{"compound": "delta′-NbN(101̄0)", "space_group": "#194", "system": "thickness t = 10.3 Å", "method": "DFT (PBEsol)", "D(E) averaged from about 0.2 eV below to about 0.2 eV above EF [states/eV per atom]": 0.507}
{"compound": "L12 MgAg₃(111)", "system": "thickness t = 7.1 Å", "method": "r2SCAN meta-GGA", "D(E) averaged from about 0.2 eV below to about 0.2 eV above EF [states/eV per atom]": 0.448}